Calculated properties

AM05 predicts that cubic Laves phase CaPd2 has a bulk modulus of 111 GPa.
DFT-PBE predicts that Ba3TaHf2O9 (P4/mmm, no. 123) has a volume of 14.6 Å³/atom.